Calculated properties

DFT-r2SCAN run on Ti3Ge (space group Pm-3n), Sb substituting for Ge, 1 in 8 finished: density of states within about 0.4 eV of the Fermi level = 1.329 states/eV per atom
DFT-HSE06 run on Ti4ZnN3 (space group P63/mmc, #194), Bi_Ti (6-fold site), 12.5% Bi-doped finished: density of states within about 0.4 eV of the Fermi level = 0.312 states/eV per atom
DFT-HSE06 run on ThOsSi3 (space group I4mm), neutral Si vacancy (5-fold site), 25-atom cell finished: density of states within about 0.4 eV of the Fermi level = 0.224 states/eV per atom
HISS run on La3RhPt2Sn3 (space group P31m, #157) finished: density of states within about 0.4 eV of the Fermi level = 0.278 states/eV per atom